{"formula": "MnAu3Te4", "sg": "P-43m", "xc": "r2SCAN+rVV10", "formation energy [eV/atom]": -0.1}
{"formula": "CaYbI4", "sg": "C2/m", "xc": "r2SCAN+rVV10", "formation energy [eV/atom]": -1.8}
{"formula": "YRhSi", "sg": "P4/nmm", "xc": "r2SCAN", "formation energy [eV/atom]": -1.1}
{"formula": "Cr2Ru5Ir", "sg": "Amm2", "xc": "r2SCAN", "formation energy [eV/atom]": 0.0}
{"formula": "Ba2Ag3In2", "sg": "Cmcm", "xc": "r2SCAN", "formation energy [eV/atom]": -0.4}
{"formula": "Sr2CaIr", "sg": "Pnma", "xc": "r2SCAN", "formation energy [eV/atom]": -0.2}
{"formula": "Pt4Sn", "sg": "I4/m", "xc": "r2SCAN", "formation energy [eV/atom]": -0.2}
{"formula": "Ca(XeF2)4(AsF6)2", "sg": "P21", "xc": "r2SCAN+rVV10", "formation energy [eV/atom]": -1.8}
{"formula": "C4H6AgN3", "sg": "I-42d", "xc": "r2SCAN+rVV10", "formation energy [eV/atom]": 0.0}
{"formula": "BaMo3As3", "sg": "P63/m", "xc": "r2SCAN", "formation energy [eV/atom]": -0.6}
{"formula": "Pu2AsS", "sg": "R-3m", "xc": "r2SCAN", "formation energy [eV/atom]": -1.8}
{"formula": "LaPd4Te2", "sg": "P42/mnm", "xc": "r2SCAN", "formation energy [eV/atom]": -0.8}